Calculated properties

formula, symmetry, case, theory, remark, electron affinity [eV], experiment
NaAu(CN3S2)2·3H2O(010) surface, "P-1, triclinic", "H termination above H and O, from the bulk band edges", HSE06, -, 3.05, -
BaPtF6(01-12) surface, "R-3m, rhombohedral", "F termination above 2 F, from the bulk band edges", r²SCAN, -, 4.96, -
cubic BaTiO3, Pm-3m, "(211) surface, ending in half a plane of O over BaTiO, from the bulk band edges", HSE06, -, 3.58, BaTiO3 (P4mm): electron affinity 3.82 eV
Ag2AlBS4(102) surface, "I-4, tetragonal", "S termination above Ag2AlBS, from the bulk band edges", r²SCAN, -, 3.54, -
BiTaO4(001) surface, "P-1, triclinic", "O termination above Bi, O, O, Ta and O, from the bulk band edges", HSE06, -, 2.58, -
C16H6O8Zn2(10-1) surface, "C2/c, monoclinic", "O termination above CO and H, from the bulk band edges", HSE06, -, 4.82, -
V(PO4)F(111) surface, "C2/c, monoclinic", "OF termination above F (out of OF) and PO, from the bulk band edges", r2SCAN+U, -, 7.64, -
MgHg3Se4(100) surface, "P-43m, cubic", "half a plane of Hg termination above 2 Se, from the bulk band edges", HSE06, -, 5.13, -
Ba3SiO, Pnma, "(100) surface, ending in 2 Ba over Si, from the bulk band edges", r2SCAN+rVV10, "The ionisation energy lies outside the usual range, so it may be wrong", 1.36, -
Ba3SrO4(201) surface, "Cmmm, orthorhombic", "Ba3SrO4 termination above Ba3SrO4, from the bulk band edges", HSE06, -, 0.53, -
BaO3, Aea2, "(011) surface, ending in half a plane of O over 2 O, from the bulk band edges", HSE06, -, 0.36, -
Cd2OS(110) surface, "I-42d, tetragonal", "Cd termination above OS, from the bulk band edges", r²SCAN, -, 5.36, -
alpha-SrSiO3(10-1) surface, -, "O termination above Sr, from the bulk band edges", HSE06, -, 1.58, -
CaP4(001) surface, "P2_1/c, monoclinic", "P termination above P and P, from the bulk band edges", r²SCAN, -, 4.63, -
Ba4TiAs4(100) surface, "P-43n, cubic", "4 Ba (out of Ba4As2) termination above 2 Ba, 2 As, 4 As and 3 Ti, from the bulk band edges", HSE06, -, 1.20, -
CdGa4As4Se(11-20) surface, "R3m, rhombohedral", "CdGa4As4Se termination above CdGa4As4Se, from the bulk band edges", HSE06, -, 4.25, -